Computed values

CaYAuZn in P4mm by r2SCAN => lightness (L*) 75, a* value 5, yellowness (b*) 8, CIELAB chroma C* 10
Ti4MnIr5 in No. 123 by r2SCAN => lightness (L*) 77, a* value 0.00, yellowness (b*) -2, CIELAB chroma C* 2
LaFeCo2 in R-3m by r2SCAN => lightness (L*) 78, a* value 1, yellowness (b*) -1, CIELAB chroma C* 2
BaCuSb2 in No. 129 by r2SCAN+rVV10 => lightness (L*) 64, a* value 21, yellowness (b*) 2, CIELAB chroma C* 21
Ta2NbPd8 in No. 12 by r2SCAN => lightness (L*) 79, a* value 0.00, yellowness (b*) 1, CIELAB chroma C* 1
RhTiTe4 in No. 12 by r2SCAN+rVV10 => lightness (L*) 72, a* value 5, yellowness (b*) -4, CIELAB chroma C* 6
Y3SnSe2 in No. 15 by r2SCAN+rVV10 => lightness (L*) 66, a* value -1, yellowness (b*) -1, CIELAB chroma C* 2
Ca6AgIn5 in No. 10 by r2SCAN => lightness (L*) 80, a* value 2, yellowness (b*) 1, CIELAB chroma C* 2
BaPdSb in No. 194 by r2SCAN+rVV10 => lightness (L*) 75, a* value -4, yellowness (b*) 14, CIELAB chroma C* 15
Ba2RhAuN in P4/mmm by r2SCAN+rVV10 => lightness (L*) 72, a* value -1, yellowness (b*) 7, CIELAB chroma C* 7
YScTa2Ge2 in P4mm by r2SCAN => lightness (L*) 75, a* value 0.00, yellowness (b*) 1, CIELAB chroma C* 1
AgIr5S8 in No. 216 by r2SCAN => lightness (L*) 67, a* value 1, yellowness (b*) -2, CIELAB chroma C* 3
MgNi2Sn in No. 225 by r2SCAN => lightness (L*) 70, a* value -5, yellowness (b*) -7, CIELAB chroma C* 9
K8SrTe6 in No. 121 by r2SCAN+rVV10 => lightness (L*) 39, a* value 3, yellowness (b*) -9, CIELAB chroma C* 9
Sc4As3Te in No. 65 by r2SCAN => lightness (L*) 67, a* value 0.00, yellowness (b*) -2, CIELAB chroma C* 2
Sr2Pt2Ge in No. 43 by r2SCAN => lightness (L*) 76, a* value 2, yellowness (b*) 5, CIELAB chroma C* 6